Calculated properties

interfacial Mg in the Cu(111)/N-TaN(0001) coincidence interface (N-terminated TaN, WC structure type), area per solute 0.66 nm², supercell with 4:3 surface cells, rotation angle 30°, in-plane strains in TaN of -0.6% and -0.6% by DFT-r2SCAN (remark: this method missed its lab check; an idealized interface, with no sites tried inside the TaN; the fracture surfaces are metastable) => Rice-Wang ΔW_sep per solute, solute retained on the cleaved TaN surface (< 0 embrittling) -1.11 eV, W_sep(segregated) − W_sep(clean) per unit area, solute on the TaN fracture surface -0.27 J m-2
Cl substituting for Al at the metastable form of the coincidence interface of Al3Sc(111) with N-terminated wurtzite AlN(000-1), area per solute 1.16 nm², supercell with 4:13 surface cells, rotation angle 13.9°, in-plane strains in AlN of 3.2% and 3.2% by RPBE (remark: the same calculation in r2SCAN missed its lab check; an idealized interface, with no sites tried inside the AlN; the clean interface may be only metastable; the fracture surfaces are metastable; the conductor would break within itself first) => Rice-Wang ΔW_sep per solute, solute retained on the cleaved Al3Sc surface (< 0 embrittling) -2.33 eV
Ta_Al at the Σ3 (112)[1-10] STGB in CsCl-type NiAl, A = 0.80 nm² per solute by RPBE (remark: not checked against measurements) => effect of solute on work of separation, per solute atom, Rice-Wang (positive = cohesion-enhancing, negative = embrittling), ground-state solute site on either fracture surface -0.21 eV
S_Al at the Σ3 (112)[1-10] STGB in CsCl-type RuAl, A = 0.87 nm² per solute by RPBE (remark: not checked against measurements) => effect of solute on work of separation, per solute atom, Rice-Wang (positive = cohesion-enhancing, negative = embrittling), ground-state solute site on either fracture surface -1.77 eV
Si substituting for Al at the coincidence interface of NiAl(110) with bcc Ta(110), solute coverage 1 atom per 0.70 nm², 2:3 coincidence cell, 0° rotation, Ta strained 0.1% and 0.1% by DFT-PBEsol (remark: the same calculation in r2SCAN missed its lab check; an idealized interface, with no sites tried inside the Ta; the conductor would break within itself first) => Rice-Wang ΔW_sep per solute, solute retained on the cleaved NiAl surface (< 0 embrittling) 0.09 eV
Sn_Ni substitutional defect at the (110) twin boundary in MnP-type NiSi, A = 0.68 nm² per solute by DFT-PBEsol (remark: not checked against measurements; the fracture surfaces are metastable) => change in ideal work of separation per segregant atom, Rice-Wang thermodynamic model, segregant remaining at its as-fractured site (negative if embrittling) -3.72 eV
substitutional As on Si sites at the (114)[1-10] symmetric tilt grain boundary of C11b-MoSi2, A = 0.81 nm² per solute by DFT-PBEsol (remark: not checked against measurements; the fracture surfaces are metastable) => effect of solute on work of separation, per solute atom, Rice-Wang (positive = cohesion-enhancing, negative = embrittling), ground-state solute site on either fracture surface -1.09 eV
S substituting for Ni at the coincidence interface of NiAl(110) with Ru(0001), one solute atom per 0.93 nm², matched at 8:15 surface cells, rotated by 30°, Ru strained by -0.2% and -2.2% by DFT-r2SCAN (remark: this method missed its lab check; an idealized interface, with no sites tried inside the Ru; the conductor would break within itself first) => Rice-Wang ΔW_sep per solute, solute retained on the cleaved NiAl surface (< 0 embrittling) -1.59 eV, W_sep(segregated) − W_sep(clean) per unit area, solute on the NiAl fracture surface -0.27 J m-2
Ta segregant at the O-terminated Mo(110)/SiO2(0001) coincidence interface (SiO2 as α-quartz), area per solute 1.19 nm², supercell with 17:6 surface cells, rotation angle 4.7°, in-plane strains in SiO2 of -0.9% and -4.3% by DFT-r2SCAN (remark: this method missed its lab check; an idealized interface, with no sites tried inside the SiO2; the partner has distorted; the conductor would break within itself first; the fracture surfaces are metastable; the bare oxygen-rich face may have a lower form) => change in ideal work of separation per segregant atom, Rice-Wang thermodynamic model, segregant on the Mo fracture surface (negative if embrittling) 0.46 eV, ΔW_sep (solute on the Mo fracture surface) 0.06 J m-2
Ru substituting for Cu at the Σ5 (310)[001] symmetric tilt grain boundary in θ-CuAl2, A = 0.91 nm² per solute by RPBE (remark: not checked against measurements) => effect of solute on work of separation, per solute atom, Rice-Wang (positive = cohesion-enhancing, negative = embrittling), ground-state solute site on either fracture surface 0.08 eV
fluorine at the Σ11 (332)[1-10] symmetric tilt boundary of body-centered cubic Mo, A = 0.93 nm² per solute by DFT-PBEsol (remark: only its sign in r2SCAN was checked against measurements) => effect of solute on work of separation, per solute atom, Rice-Wang (positive = cohesion-enhancing, negative = embrittling), ground-state solute site on either fracture surface -3.40 eV
Ti at the Σ9 (221)[1-10] symmetric tilt grain boundary in fcc Cu, one solute atom per 0.77 nm² by DFT-PBEsol (remark: only its sign in r2SCAN was checked against measurements) => change in ideal work of separation per segregant atom, Rice-Wang thermodynamic model, segregant remaining at its as-fractured site (negative if embrittling) 0.54 eV